Computed values

## Sc2ZnSi [P21/m, #11]
r2SCAN meta-GGA results
partial DOS of Sc 3d states at E_F per eV and Sc atom: 1.15
partial DOS of Zn 3d states at E_F per eV and Zn atom: 0.019
partial DOS of Si 3p states at E_F per eV and Si atom: 0.14

## CaAu4Cd2 [I4/mmm, #139]
r2SCAN meta-GGA results
partial DOS of Ca 3d states at E_F per eV and Ca atom: 0.32
partial DOS of Au 5d states at E_F per eV and Au atom: 0.042
partial DOS of Cd 4d states at E_F per eV and Cd atom: 0.006

## Zr6CoSn2 [P-62m, #189]
r2SCAN meta-GGA results
partial DOS of Zr 4d states at E_F per eV and Zr atom: 1.00
partial DOS of Co 3d states at E_F per eV and Co atom: 0.75
partial DOS of Sn 5s states at E_F per eV and Sn atom: 0.010
partial DOS of Sn 5p states at E_F per eV and Sn atom: 0.22

## Mg2NiPdGa4 [Amm2, #38]
r2SCAN meta-GGA results
partial DOS of Ni 3d states at E_F per eV and Ni atom: 0.38
partial DOS of Pd 4d states at E_F per eV and Pd atom: 0.14
partial DOS of Ga 4s states at E_F per eV and Ga atom: 0.055
partial DOS of Ga 4p states at E_F per eV and Ga atom: 0.35

## La5Au3 [C2/m, #12]
r2SCAN meta-GGA results
partial DOS of La 5d states at E_F per eV and La atom: 1.20
partial DOS of La 4f states at E_F per eV and La atom: 0.14
partial DOS of Au 5d states at E_F per eV and Au atom: 0.081

## CrMnIrAl [F-43m, #216]
r2SCAN meta-GGA results
partial DOS of Cr 3d states at E_F per eV and Cr atom: 0.76
partial DOS of Mn 3d states at E_F per eV and Mn atom: 0.24
partial DOS of Ir 5d states at E_F per eV and Ir atom: 0.29
partial DOS of Al 3p states at E_F per eV and Al atom: 0.20

## ScFe2Ga2C [P4/mmm]
r2SCAN meta-GGA results
partial DOS of Sc 3d states at E_F per eV and Sc atom: 0.91
partial DOS of Fe 3d states at E_F per eV and Fe atom: 0.88
partial DOS of Ga 4s states at E_F per eV and Ga atom: 0.021
partial DOS of Ga 4p states at E_F per eV and Ga atom: 0.19
partial DOS of C 2p states at E_F per eV and C atom: 0.12

## LaY2In2 [P4/mbm, #127]
r2SCAN meta-GGA results
partial DOS of La 5d states at E_F per eV and La atom: 1.17
partial DOS of La 4f states at E_F per eV and La atom: 0.10
partial DOS of Y 4d states at E_F per eV and Y atom: 1.03
partial DOS of In 5s states at E_F per eV and In atom: 0.018
partial DOS of In 5p states at E_F per eV and In atom: 0.35

## La3Zn2As6 [C2/m, #12]
r2SCAN meta-GGA results
partial DOS of La 5d states at E_F per eV and La atom: 0.069
partial DOS of La 4f states at E_F per eV and La atom: 0.030
partial DOS of Zn 3d states at E_F per eV and Zn atom: 0.001
partial DOS of As 4s states at E_F per eV and As atom: 0.011
partial DOS of As 4p states at E_F per eV and As atom: 0.12

## Ni2Pd6Au3 [P-1, #2]
r2SCAN meta-GGA results
partial DOS of Ni 3d states at E_F per eV and Ni atom: 0.92
partial DOS of Pd 4d states at E_F per eV and Pd atom: 0.53
partial DOS of Au 5d states at E_F per eV and Au atom: 0.15

## V2RhC [P63/mmc, #194]
r2SCAN meta-GGA results
partial DOS of V 3d states at E_F per eV and V atom: 1.02
partial DOS of Rh 4d states at E_F per eV and Rh atom: 0.68
partial DOS of C 2p states at E_F per eV and C atom: 0.064

## Nb2Mn3Ir [P63/mmc, #194]
r2SCAN meta-GGA results
partial DOS of Nb 4d states at E_F per eV and Nb atom: 0.90
partial DOS of Mn 3d states at E_F per eV and Mn atom: 0.41
partial DOS of Ir 5d states at E_F per eV and Ir atom: 0.33

## AgCrTe4 [P2/m, #10]
r²SCAN+rVV10 results
partial DOS of Ag 4d states at E_F per eV and Ag atom: 0.13
partial DOS of Cr 3d states at E_F per eV and Cr atom: 0.21
partial DOS of Te 5s states at E_F per eV and Te atom: 0.011
partial DOS of Te 5p states at E_F per eV and Te atom: 0.33

## Sr8Mn3N8 [C2/m, #12]
r2SCAN meta-GGA results
partial DOS of Sr 4d states at E_F per eV and Sr atom: 0.077
partial DOS of Mn 3d states at E_F per eV and Mn atom: 0.63
partial DOS of N 2p states at E_F per eV and N atom: 0.23

## Sc5Mg6Zr [Cmmm, #65]
r2SCAN meta-GGA results
partial DOS of Sc 3d states at E_F per eV and Sc atom: 1.38
partial DOS of Zr 4d states at E_F per eV and Zr atom: 1.17

## PuAl4 [Imma, #74]
r2SCAN meta-GGA results
partial DOS of Pu 6d states at E_F per eV and Pu atom: 0.36
partial DOS of Pu 5f states at E_F per eV and Pu atom: 2.07
partial DOS of Al 3p states at E_F per eV and Al atom: 0.17

## germanium monotelluride [R-3m, #166]
r²SCAN+rVV10 results
partial DOS of Ge 4s states at E_F per eV and Ge atom: 0.011
partial DOS of Ge 4p states at E_F per eV and Ge atom: 0.024
partial DOS of Te 5s states at E_F per eV and Te atom: 0.003
partial DOS of Te 5p states at E_F per eV and Te atom: 0.025

## TaMoCo [Ima2, #46]
r2SCAN meta-GGA results
partial DOS of Ta 5d states at E_F per eV and Ta atom: 0.80
partial DOS of Mo 4d states at E_F per eV and Mo atom: 1.08
partial DOS of Co 3d states at E_F per eV and Co atom: 0.67

## V4Ni2N [Fd-3m]
r2SCAN meta-GGA results
partial DOS of V 3d states at E_F per eV and V atom: 0.79
partial DOS of Ni 3d states at E_F per eV and Ni atom: 0.48
partial DOS of N 2p states at E_F per eV and N atom: 0.045

## Hf3Al7 [C2/m]
r2SCAN meta-GGA results
partial DOS of Hf 5d states at E_F per eV and Hf atom: 0.69
partial DOS of Al 3p states at E_F per eV and Al atom: 0.16

## La2Fe5C4 [Fmmm, #69]
r2SCAN meta-GGA results
partial DOS of La 5d states at E_F per eV and La atom: 0.46
partial DOS of La 4f states at E_F per eV and La atom: 0.11
partial DOS of Fe 3d states at E_F per eV and Fe atom: 0.83
partial DOS of C 2p states at E_F per eV and C atom: 0.13

## Ca2Rh3P2 [C2/m, #12]
r2SCAN meta-GGA results
partial DOS of Ca 3d states at E_F per eV and Ca atom: 0.25
partial DOS of Rh 4d states at E_F per eV and Rh atom: 0.69
partial DOS of P 3p states at E_F per eV and P atom: 0.40

## PrPdSn [P-62m, #189]
r2SCAN meta-GGA results
partial DOS of Pr 5d states at E_F per eV and Pr atom: 0.44
partial DOS of Pd 4d states at E_F per eV and Pd atom: 0.12
partial DOS of Sn 5s states at E_F per eV and Sn atom: 0.029
partial DOS of Sn 5p states at E_F per eV and Sn atom: 0.20

## Sc3CoGa [Fmmm]
r2SCAN meta-GGA results
partial DOS of Sc 3d states at E_F per eV and Sc atom: 0.80
partial DOS of Co 3d states at E_F per eV and Co atom: 0.38
partial DOS of Ga 4s states at E_F per eV and Ga atom: 0.026
partial DOS of Ga 4p states at E_F per eV and Ga atom: 0.33

## SrNiAl3 [Pnma, #62]
r2SCAN meta-GGA results
partial DOS of Sr 4d states at E_F per eV and Sr atom: 0.43
partial DOS of Ni 3d states at E_F per eV and Ni atom: 0.31
partial DOS of Al 3p states at E_F per eV and Al atom: 0.31

## RhPt2Au [R-3m, #166]
r2SCAN meta-GGA results
partial DOS of Rh 4d states at E_F per eV and Rh atom: 1.52
partial DOS of Pt 5d states at E_F per eV and Pt atom: 0.92
partial DOS of Au 5d states at E_F per eV and Au atom: 0.17

## BaPd2Si4 [I4/mmm, #139]
r2SCAN meta-GGA results
partial DOS of Ba 5d states at E_F per eV and Ba atom: 0.42
partial DOS of Pd 4d states at E_F per eV and Pd atom: 0.30
partial DOS of Si 3p states at E_F per eV and Si atom: 0.54

## Zr2Ti2Zn [C2/c, #15]
r2SCAN meta-GGA results
partial DOS of Zr 4d states at E_F per eV and Zr atom: 0.88
partial DOS of Ti 3d states at E_F per eV and Ti atom: 1.08
partial DOS of Zn 3d states at E_F per eV and Zn atom: 0.020

## Sc4CoNi2Pd [R-3m, #166]
r2SCAN meta-GGA results
partial DOS of Sc 3d states at E_F per eV and Sc atom: 0.40
partial DOS of Co 3d states at E_F per eV and Co atom: 0.19
partial DOS of Ni 3d states at E_F per eV and Ni atom: 0.39
partial DOS of Pd 4d states at E_F per eV and Pd atom: 0.20

## Sr-122 [I4/mmm, #139]
r2SCAN meta-GGA results
partial DOS of Sr 4d states at E_F per eV and Sr atom: 0.054
partial DOS of Fe 3d states at E_F per eV and Fe atom: 0.11
partial DOS of As 4s states at E_F per eV and As atom: 0.005
partial DOS of As 4p states at E_F per eV and As atom: 0.042

## Ag6AuSb [P-1, #2]
r2SCAN meta-GGA results
partial DOS of Ag 4d states at E_F per eV and Ag atom: 0.034
partial DOS of Au 5d states at E_F per eV and Au atom: 0.040
partial DOS of Sb 5s states at E_F per eV and Sb atom: 0.053
partial DOS of Sb 5p states at E_F per eV and Sb atom: 0.42

## Y4Ir2Ag [R-3m, #166]
r2SCAN meta-GGA results
partial DOS of Y 4d states at E_F per eV and Y atom: 0.71
partial DOS of Ir 5d states at E_F per eV and Ir atom: 0.18
partial DOS of Ag 4d states at E_F per eV and Ag atom: 0.075